Computed values

Cl5 Cu1 Fr2 [P4/mmm, tetragonal], (001) in-plane biaxial strain of -1.5% | hybrid DFT (HSE06) | calculated band-gap energy 0.0 eV
F6 H8 N2 Ti1 [P-3m1, trigonal] | DD-PBE0 | calculated band-gap energy 10.0 eV
In1 Y1 Zn1 [Imm2, orthorhombic] | DFT (r2SCAN) | mean atomic volume 23 Å³/atom
Ag3 Mo4 O12 [Im-3, cubic] | DFT (r2SCAN) | ΔE_f -1.7 eV atom⁻¹